Computed values

Formula & Case & Method & Lowest ω_opt(Γ) (< 0 if imaginary) [1/cm] \\
\hline
WSeTe & 2D form & Stillinger-Weber (force field) & 96.33 \\